Computed values

[ωB97M-V//r2SCAN+rVV10] HfO2(-111) (monoclinic, chlorinated surface, 9.2 Cl/nm²), reaction Hf(NMe2)2* + Cl* + HNMe2(g) → Hf(NMe2)3* + HCl(g) at a top Hf atom (originally bonded to 4 O and 3 Cl), 1.31 nm² cell (remark: not checked against measurements; includes the strain of a crowded layer; may include a rearrangement of the surface): ligand uptake energy (negative = exothermic) = 1.49 eV
[HSE06-D3(BJ)//r2SCAN+rVV10] α-Al2O3(0001) slab with a fluorinated surface holding 15.3 F per nm², reaction Al(C2H5)2* + F* + Zn(C2H5)2(g) → Al(C2H5)3* + ZnF(C2H5)(g) at a top Al atom (originally bonded to 3 O and 3 F), 1.37 nm² cell (remark: not checked against measurements): ligand uptake energy (negative = exothermic) = 1.89 eV
[ωB97M-V//r2SCAN+rVV10] defective α-AlF3(01-12) surface with one AlF3 added as an ad-unit, reaction Al* + F* + HCOOH(g) → Al(HCOO)* + HF(g) at the added Al atom (originally bonded to 5 F), 1.92 nm² cell (remark: not checked against measurements; a state may be metastable): ligand uptake energy (negative = exothermic) = -0.28 eV
[HSE06-D3(BJ)//r2SCAN+rVV10] HfF4 (100) with one HfF4 unit added, reaction Hf* + F* + HBr(g) → HfBr* + HF(g) at the added Hf atom (originally bonded to 6 F), 1.52 nm² cell (remark: not checked against measurements): ligand uptake energy (negative = exothermic) = 0.16 eV